Calculated properties

| formula | system | functional | remark | quadrupole coupling C_Q of ¹⁷O [MHz] |
|---|---|---|---|---|
| InGaZnO₄ in a low-density amorphous state at 5.53 g/cm³ | O atom (bonded to 3 In and 1 Zn; 2.21 Å from the defect) at an O vacancy (charge +2; the missing O was bonded to 3 In and 1 Ga; nearest metals Ga at 2.1 Å, In at 2.4 Å, In at 2.4 Å, In at 2.6 Å and In at 3.1 Å) | LAK on r2SCAN geometries | such values missed their lab check; a learned potential made the glass | -2.20 |